| compound | symmetry | method | calculated minimum direct energy gap [eV] |
|---|---|---|---|
| Mg2ZnBeTe4 | I-4 | DFT-HSE06 | 3.08 |